First-principles data

At the r²SCAN+rVV10 level, As4TeY5 (Immm, no. 71) shows a N(EF) of 0.19 per eV per atom.

At the r2SCAN level, CeF8Na3 (Pm-3m, no. 221) shows a Ce–F nearest-neighbor distance of 2.26 Å and a Na–F nearest-neighbor distance of 2.39 Å.

According to r2SCAN, Y4Rh2CuGa (P4/mmm) has a bare plasma frequency ωpl of 4.84 eV, a r.m.s. Fermi speed of 5.62 ×10⁵ m/s, a λ × ρ0 of 12.2 ×10⁻¹⁶ Ω m², a smallest principal plasma frequency of 4.70 eV, a maximum plasma energy ħω_p of 4.91 eV and a product of resistivity and electron mean free path along the most favourable axis of 11.7 ×10⁻¹⁶ Ω m².

At the r2SCAN level, Nb3V (Fm-3m, no. 225) shows an interband part of Im ε(ω) at a photon energy of 3 eV of 20 and an interband part of Im ε(ω) at a photon energy of 5 eV of 15.

According to r²SCAN shifted to the HSE06 gap, F6InLu (Fm-3m, no. 225) has a direct optical absorption onset E_onset at 10 μm⁻¹ of 9.09 eV, a coefficient of direct absorption for 589 nm light of 0.00 per μm and an ideal PCE at 0.5 μm absorber thickness (direct transitions only) of 0.0 %.

According to r2SCAN, IrPd2Ta (Amm2, no. 38) has a stiffness matrix element C11 of 454 GPa, a stiffness matrix element C12 of 178 GPa, a stiffness matrix element C13 of 181 GPa, a stiffness matrix element C22 of 432 GPa, a stiffness matrix element C23 of 178 GPa and a stiffness matrix element C33 of 426 GPa.

At the r²SCAN+rVV10 level, CeCoCsS3 (Cmcm, no. 63) shows a magnetization of 0.14 T and a degree of spin polarisation at the Fermi energy of -100 %.

According to r2SCAN, Ca6Zn5In (Cmmm) has a wavelength of the dip in R(λ) of 630 nm and a reflectivity at the dip of 47 %.

According to r2SCAN, InPt5Zn4 (P4/mmm, no. 123) has an average Bader volume of Pt of 18.7 Å^3, an average Bader volume of Zn of 10.2 Å^3 and an average Bader volume of In of 14.1 Å^3.

At the r2SCAN level, ZrFePt2 (I4/mmm) shows a magnetic moment per atom of 0.69 μB/atom.

At the r²SCAN+U level, KNiO4P (R-3, no. 148) shows a P–O nearest-neighbor distance of 1.52 Å, a Ni–O nearest-neighbor distance of 2.06 Å and a K–O nearest-neighbor distance of 2.68 Å.

According to r2SCAN, La2Pt6AlGe (C2/m) has an average Bader volume of La of 21.2 Å^3, an average Bader volume of Pt of 23.6 Å^3, an average Bader volume of Al of 5.8 Å^3 and an average Bader volume of Ge of 14.3 Å^3.

At the r2SCAN level, Ni8PtAs2 (Cm) shows a N(EF) of 0.83 per eV per atom.

According to r2SCAN, Ge2LaTaV (I-4m2, no. 119) has an electric field gradient Vzz at Ge of 9.67 ×10²¹ V/m², a germanium electric field gradient (EFG) asymmetry parameter of 0.46, a magnitude of the Ge quadrupole coupling constant of 45.8 MHz and a highest ν_NQR(Ge) of 7.51 MHz.

According to r2SCAN, Y8CSe3S3 (R-3m) has an interband part of Im ε(ω) at a photon energy of 0.5 eV of 42, an interband part of Im ε(ω) at a photon energy of 0.75 eV of 30, an interband part of Im ε(ω) at a photon energy of 1 eV of 24, an interband part of Im ε(ω) at a photon energy of 1.25 eV of 19, an interband part of Im ε(ω) at a photon energy of 1.5 eV of 15 and an interband part of Im ε(ω) at a photon energy of 2 eV of 6.2.

According to r2SCAN, the 99Ru Mössbauer parameters of CrIr6Ru5 (Cmmm, no. 65) has a site-averaged isomer shift δIS (rel. to Ru metal) of -0.11 mm/s.